Computed values

1. LaLu3O4Bi4S8 in I4mm: rev-vdW-DF2 average volume per atom 21.5 Å3/atom
2. V8Mo3 in No. 12: r²SCAN average volume per atom 13.8 Å3/atom